DFT results

Compound & Symmetry & Case & Functional & Remark & Result \\
\hline
amorphous HfO$_2$ with 6.7×10¹⁴ OH/cm² & - & reaction O-H* + HfI4 → O-HfI3* + HI at a full inhibitor layer of acetylacetone (enol) (bound by Hacac + OH* → C5H7O2* + H2O; 3.3 per nm²), in-plane cell area 1.19 nm² & optB88-vdW//r2SCAN+rVV10 & not checked against measurements; a surface atom is drawn up, over an unknown barrier; one patch of a glass that a learned potential made & reaction energy (from the separated reactants to the adsorbed products) -0.27 eV; reaction energy (from the separated reactants to the separated products) 0.17 eV \\
cyclo[C(CH)CHCHCHCH]* + O* → cyclo[C(C)CHCHCHCH]* + OH* on Rh(211) & - & - & optB88-vdW//rev-vdW-DF2 & not checked against measurements & reaction energy (each species adsorbed separately) -0.52 eV \\
amorphous Al$_2$O$_3$ with 7.2×10¹⁴ OH/cm² & - & reaction [C4H9O3P]H* + Hf(NMe2)4 → [C4H9O3P]Hf(NMe2)3* + HNMe2 (Hf(NMe2)4 = tetrakis(dimethylamido)hafnium) at a full inhibitor layer of butylphosphonic acid (bound by BuPO3H2 + OH* → PC4H10O3* + H2O; 5.4 per nm²), in-plane cell area 1.11 nm² & r2SCAN+rVV10 & not checked against measurements; a chelated product may be lower; a product has no bond to the surface, and might desorb; one patch of a glass that a learned potential made; other bonds change too; the reference layer relaxed to a lower form; the slab has a lower form & reaction energy (from the separated reactants to the adsorbed products) -1.01 eV; reaction energy (from the separated reactants to the separated products) -0.26 eV \\
amorphous InGaZnO_x (In/Ga/Zn molar ratio 5/1/3) & - & In atom (bonded to 5 O; 3.94 Å from the defect) at an O vacancy holding one H (charge -1; as H on metal; the missing O was bonded to 3 In and 1 Zn; nearest metals In at 1.7 Å, Zn at 2.1 Å, In at 2.5 Å, In at 2.6 Å and In at 3.4 Å) & HSE06 on r2SCAN geometries & such values missed their lab check, which had only other elements; a learned potential made the glass; it may ionize in a larger cell; metals trap two of the electrons, and in HSE06 such forms are almost never as stable as charge +1 & quadrupole coupling C_Q of ¹¹⁵In -128 MHz \\
otherwise H-covered Si(110) & - & band of the Si-H stretch of SiH bonded to three Si (2 modes per cell) at the reacting site before the step AsH3(g) → AsH2* + H* (at two bonded surface atoms (bare Si and bare Si)), 1.3 nm² cell & r2SCAN+rVV10 & - & harmonic wavenumber (intensity-weighted mean) 2141 cm-1; anharmonic wavenumber (Morse estimate) 2060 cm-1; harmonic wavenumber with D in place of H 1539 cm-1 \\
non-crystalline GaF$_3$ & - & reaction Ga(hfac)* + 2 F* → Ga vacancy + GaF2(hfac)(g) at a top Ga atom (originally bonded to 5 F), 1.39 nm² slab cell & r2SCAN+rVV10 & not checked against measurements; one site of one small amorphous model & desorption energy of the etch product 3.00 eV \\
Si$_2$N$_2$O & Cmc2$_1$, orthorhombic & fluorine–vacancy complex (F$_{\mathrm{O}}$–V$_{\mathrm{N}}$), charge +1, spin 1/2, about C1 symmetry, nucleus: O with 2 Si at 1.60 to 1.64 Å, 3.82 Å from the atom with the most spin & r2SCAN on HSE06 geometries & this charge is never the stable one; in a test radical the isotropic part was over 25% off the all-electron value & isotropic ¹⁷O hyperfine coupling a -53.9 MHz; axial ¹⁷O hyperfine coupling b (A∥ = a + 2b) -5.74 MHz \\
HF + SiH(NH$_2$)$_2$(NHSiH$_3$) → SiH$_3$(NH$_2$) + SiHF(NH$_2$)$_2$ (in water) & - & undissociated solutes at 1 mol L⁻¹ in pure water, no explicit solvent molecules & PBE0-D3(BJ)/SMD//B3LYP-D4 & checked against only a few measurements; the continuum hydrates HF too weakly & Gibbs energy of reaction at 25 °C -78.4 kJ/mol \\
Ir$_2$P & Fm-3m, cubic & cell and coordinates from the r²SCAN meta-GGA & PBEsol + Boltzmann transport with a constant mean free path & not checked against measurements; the lattice has imaginary phonons at 295 K in one or more functionals & transverse orbital magnetoresistance Δρ/ρ (averaged over three axes, with field times mean free path at 100 T nm) 0.44 %; transverse orbital magnetoresistance Δρ/ρ (averaged over three axes, with field times mean free path at 1000 T nm) 16 %; longitudinal orbital magnetoresistance Δρ/ρ (averaged over three axes, with field times mean free path at 100 T nm) 0.12 %; longitudinal orbital magnetoresistance Δρ/ρ (averaged over three axes, with field times mean free path at 1000 T nm) 2.8 % \\
amorphous hydrogenated silicon nitride (SiN:H) with 20 atomic percent hydrogen (simulation cell Si$_{44}$N$_{62}$H$_{26}$) & - & reaction Si-H + H2 → Si-H + H2 of one molecule with one Si-H bond, at one 1.45 Å bond picked as typical, with the attacked Si bonded to 1 H and 3 N, and the leaving H to 1 Si, before the molecule comes & r2SCAN+rVV10 & the glass is a bond-switching model & Bader charge of the attacked Si 2.98 e; Bader charge of the leaving H -0.67 e \\
fluorine-doped silicate glass (SiOF) with 7 at% F (Si$_{36}$F$_8$O$_{68}$ supercell) & - & reaction Si-F + HBr → Si-Br + HF of one molecule with one Si-F bond, at one 1.58 Å bond picked for a low transition state, with the attacked Si bonded to 1 F and 3 O, and the leaving F to 1 Si, at the transition state & r2SCAN+rVV10 & the glass is a bond-switching model & imaginary wavenumber with the rest of the glass held still 243 cm-1; distance from the attacked Si to the leaving F 1.86 Å; distance from the attacked Si to the molecule's Br 2.59 Å; distance from the molecule's Br to the transferred H 1.76 Å; distance from the leaving F to the transferred H 1.10 Å \\
second transition state in the aqueous cleavage of the Ti-N bond of Ti(OOH)(OH)2-NHTi(OH)3 (a cluster model of titanium nitride in peroxide) by H2O2 (keeping its O-O bond) & - & 3 further explicit waters, etchant at 1 mol/L, a path on which the metal first binds the new group; at this point: Ti-N breaks & ωB97M-V/SMD//B3LYP-D4 & - & Ti-N Wiberg bond order (bond to the leaving group) 0.06; intrinsic atomic orbital charge on the central Ti 1.35 e; intrinsic atomic orbital charge on the leaving N -0.91 e \\
gas-phase dissociative ionization e⁻ + ZrCl(OMe)2 → ZrCl(OMe) + OCH3⁺ (rearranged) + 2 e⁻ & - & - & B2GP-PLYP-D3(BJ)//ωB97X-D3(BJ) & not checked against measurements; a ground state's spin is unsure & thermochemical threshold energy at 0 K 12.49 eV \\
transition state in the aqueous cleavage of the Si-O bond of Si(CH3)2(OH)-OSi(OH)3 (a cluster model of a low-k organosilicate) by HF with H3O⁺ & - & 3 further explicit waters, etchant at 1 mol/L, its parts already together, direct path with no adduct; at this point: Si-F forms, Si-O breaks and 3 H transfers & B3LYP-D4/C-PCM & - & Si-O distance (bond to the leaving group) 1.904 Å; magnitude of the imaginary frequency 415 cm-1; Si-F distance (forming bond) 1.862 Å; angle between the forming bond and the bond to the leaving group 172 degrees \\
gaseous CdCl2 in the saturated vapor over solid CdCl2 & - & layered structure, space group R-3m, 1 formula unit per primitive cell & rev-vdW-DF2 & this method missed its lab check on differences between like compounds; melting and decomposition are ignored; this functional's sublimation energies depend on the pseudopotentials & mole fraction (at the temperature where the vapor pressure is 1 Torr) 1 \\
orthorhombic (Pca2_1) Hf$_{0.5}$Zr$_{0.5}$O$_2$(001) ferroelectric capacitor with Mo(110) electrodes at zero bias & - & 8 cation monolayers of ordered alloy, misfit taken up by straining the bcc Mo, abrupt interfaces, no domain walls, 1/2 ML of O added at the top interface (ML = one per outermost cation), downward polarization referred to cubic fluorite & TASK on r2SCAN+rVV10 geometries & not checked against measurements & shift of the top interface's electron barrier from the stoichiometric interface's -0.21 eV \\